cubic LiZrRuBi [F4̄3m] | MN12-SX | calculated direct gap E_g,dir: 1.665 eV
tetragonal Ti₃Pt₃Ge₂C [I4̄m2] | r²SCAN+rVV10 | calculated direct gap E_g,dir: 0.877 eV